Calculated properties

Y,Ce-codoped m-HfO2 (P21/c), 6.25% Y and 3.12% Ce per cation site, compensating V_O on 1.56% of O sites, stress-free, one quasi-random Hf29Y2CeO63 cell / r2SCAN+rVV10 / effective number of nearest neighbors of Y 6.7 / mean Y bond length 2.261 Å / effective number of nearest neighbors of Hf 6.6 / mean Hf bond length 2.125 Å / effective number of nearest neighbors of Ce 5.9 / mean Ce bond length 2.243 Å
CoH(PF3) adsorbed on the Co (0001) facet / rev-vdW-DF2 (remark: this method missed its lab check; a ligand is bound by another atom than usual; some starts fell apart, so it may be short-lived) / E_form using solid Co and HF, PH3 and H2 gases as references -2.18 eV
PCl3 adsorbed on the bare (0001) facet of Ru, coverage 0.99 per nm², intact / rev-vdW-DF2 (remark: the same calculation in r2SCAN+rVV10 missed its lab check; at best metastable, as a reacted form is lower in r2SCAN+rVV10) / E_slab+ads − E_slab − E_ads,free -2.26 eV
hydroxylated α-cristobalite SiO2(101) (single silanols, 4.9 OH/nm²), Hf atom (in C9H23HfN2O; bonded to O and 2 N, and to 2 O of the surface) of the adsorbed product of the step O-Hf(NEtMe)3* + iPrOH → O-Hf(NEtMe)2(OiPr)* + HNEtMe (earlier: Hf(NEtMe)4 binds at O-H and loses NEtMe as HNEtMe), coverage 0.61 per nm² / r2SCAN ΔSCF on r2SCAN+rVV10 geometries (remark: not checked against measurements; the product may have lower forms; less sure for a transition metal in a compound) / shift in Hf 4f7/2 binding energy from that of Hf with 4 N nearest neighbours in Hf(NEtMe)4 vapour 0.97 eV / initial-state part of the Hf 4f7/2 shift (relative to Hf bonded to 4 N in gaseous Hf(NEtMe)4) 1.27 eV / final-state (screening) part of the Hf 4f7/2 shift (relative to Hf bonded to 4 N in gaseous Hf(NEtMe)4) -0.30 eV